Calculations on TiAu2 in I4/mmm, No. 139 with r2SCAN yield a D(E) averaged from about 0.2 eV below to about 0.2 eV above E_F of 0.455 states/eV per atom, an average band velocity magnitude at E_F of 3.317 10⁵ m/s, a degree of spin polarisation around E_F of 44.71 % and a largest on-site spin moment of 0.473 μB.